Calculated properties

Sc4GeS3 [I4/mmm], (001) surface, ending in Sc2GeS over Sc2S2 and, on the other side, ending in Sc2S2 over Sc2GeS
functional: r2SCAN meta-GGA
surface energy γ̄ (mean of top and bottom surfaces): 0.73 J/m2
directionally averaged mean tensile surface stress f: 1.8 N/m